First-principles data

The (111) surface of Sr2Rh [Fm-3m] (8.3 Å film) was studied in optB88-vdW, where its work function equals 1.27 eV.